{"compound": "dysprosium-doped wurtzite AlN (33.3% of cation sites)", "system": "no applied stress, one SQS realization with cell contents Al32Dy16N48", "method": "r²SCAN", "remark": "the same calculation in r2SCAN+rVV10 missed its lab check", "high-frequency dielectric constant perpendicular to the c axis": 5.24, "ε_∞,∥": 5.32}
{"compound": "wz-GaN with Ge and compensating vacancies on 6.25% and 2.08% of the cation lattice sites, respectively", "system": "no applied stress, one SQS realization with cell contents Ga44Ge3N48", "method": "HSE", "remark": "the same calculation in r2SCAN+rVV10 missed its lab check", "high-frequency dielectric constant perpendicular to the c axis": 5.08, "ε_∞,∥": 5.21}